formula; symmetry; case; method; result
rhombohedral sodium thallium chloride Na7TlCl8; R-3m; -; r2SCAN+rVV10; formation energy per atom -2.02 eV per atom
triclinic LiPbCu15Zn7Sn8S32; P1; -; r2SCANh; net magnetic moment μ 0.00 μB/atom
monoclinic Mg3Ta4O12F2; P21/c; -; r2SCAN; volume 11.5 Å³ per atom
monoclinic beryllium titanium nitride Be4TiN4; P2/c; -; r2SCAN; "volumetric mass density 3.27 g/cm^3; E_hull (compound itself excluded from the hull) 146 meV per atom; cohesive energy E_c 5.52 eV per atom"
(001)-oriented orthorhombic Sc-Ni compound Sc6Ni5 surface; Immm; spin polarization neglected; r2SCAN; surface energy σ 1.28 J/m^2
Ti3Te7; Pmmn; -; r2SCAN+D4; "shear modulus μ 18 GPa; Young's modulus 43 GPa"
rhombohedral CuMgTiNbO6; R-3; -; r2SCAN+U; bulk modulus K 154 GPa
hexagonal Ac3AgSiSe7; P63; -; r2SCAN+rVV10; volume 27.7 Å³ per atom